trigonal Pb₃HgSe₂Te₂ (space group P3m1) | rev-vdW-DF2 | electron effective mass 0.12 m_e